TaNbC2 (R-3m)
functional: r²SCAN with the coupling to phonons
electronic specific heat coefficient γ calculated with r2SCAN: 5.76 mJ/(mol K²)

Dy2MgTiO6 (R3m)
functional: DFT-r2SCAN
formation energy from the elements: -3.38 eV per atom

CsDyS2 (R-3m)
functional: r²SCAN+rVV10
a-axis lattice thermal conductivity at 300 K (r2SCAN, phonon BTE): 4.59 W/mK
κL along b at 300 K (r2SCAN, phonon BTE): 4.59 W/mK
lattice contribution to the c-axis thermal conductivity at 300 K from Boltzmann transport theory at the r2SCAN level: 2.95 W/mK
phonon mean free path at 50% cumulative lattice thermal conductivity at 300 K (BTE, r2SCAN): 27.7 nm
average LTC at 300 K excluding isotope scattering, from r2SCAN Boltzmann transport calculations: 4.06 W/mK
proportion of heat-carrying phonon scattering due to four-phonon interactions in an r2SCAN BTE calculation at 300 K: 13.0 %

Mn2FeAg3 (P4/nmm)
functional: DFT-r2SCAN
volume per atom: 15.5 Å³ per atom

Sr2HgSbO6 (Fm-3m)
functional: DFT-r2SCAN
density: 6.97 g/cm^3
energy of cohesion: 4.19 eV per atom
N(EF): 0.22 per eV per atom

nickel tantalate (P4_2/mnm)
functional: r²SCAN+U
density: 8.41 g/cm^3
decomposition energy ΔEd (compound minus competing phases): -35 meV/atom

chalcopyrite silver gallium telluride
functional: DFT-HSE06
formation energy from the elements: -0.40 eV per atom
experimental value: formation enthalpy = -140.2 kJ/mol

LiAgSe (P4/mmm)
functional: r²SCAN+D4
density: 5.51 g/cm^3

potassium hydroxide (Cmc2_1)
functional: r²SCAN+rVV10
net spin moment: 0.00 μB/atom

Ag2Zn2ThSiO4(AsO4)2 (C2/c), (130) surface
functional: DFT-r2SCAN
remark: perhaps lowered by a distortion
surface energy per unit area: 0.63 J/m^2

ordered Hf0.5Zr0.5IBr (Pmma), temperature: 300
functional: Boltzmann equation in PET-MAD, on a structure that the potential relaxed and DFT didn't
mean lattice thermal conductivity κL at 300 K (BTE, machine learning potential): 8.39 W/mK
highest principal lattice thermal conductivity at 300 K from the Peierls–Boltzmann equation with a machine-learned force field: 13.44 W/mK
MLIP-BTE phonon thermal conductivity at 300 K, minimised over all directions: 0.49 W/mK
anisotropy factor κ_lat(max)/κ_lat(min) at T = 300 K from the BTE with MLIP force constants: 27.33
Tr(κL)/3 of the isotope-pure crystal at 300 K from the phonon Boltzmann equation with an ML interatomic potential: 8.44 W/mK
average phonon broadening relative to mode frequency at 300 K from the BTE with a machine-learning force field: 0.72 %

Zr2ReCN (P4/nmm), spin-orbit: if heavy
functional: Ziman's formula (on r²SCAN's electron-phonon coupling, with PBEsol's spin-orbit correction)
phonon-limited TCR at 300 K (r2SCAN, including any SOC correction): 0.427 % per K

YIn4GaN6 (Pmc2_1)
functional: DFT-r2SCAN
calculated Eg: 0.95 eV

ZnSb2 (Pbca)
functional: DFT-r2SCAN
calculated Eg: 0.55 eV

Ba3CaCe3ThAs8 (R-3m), temperature: 300
functional: Boltzmann equation in r²SCAN+rVV10
r2SCAN BTE lattice thermal conductivity at 300 K, averaged over x, y and z: 4.49 W/mK
smallest principal value of the lattice thermal conductivity tensor at 300 K from the Boltzmann transport equation with r²SCAN: 4.08 W/mK
lattice thermal conductivity anisotropy ratio κ_max/κ_min at 300 K (BTE, r2SCAN): 1.30
mean relative spectral width of the phonon modes at 300 K from Boltzmann transport theory at the r²SCAN level: 0.76 %
Wigner coherence term as a fraction of the total lattice thermal conductivity at 300 K (r2SCAN, Boltzmann transport): 3.97 %

palladium aluminate (I-42d), (211) slab
functional: DFT-r2SCAN
remark: may be polar
surface energy per unit area: 1.36 J/m^2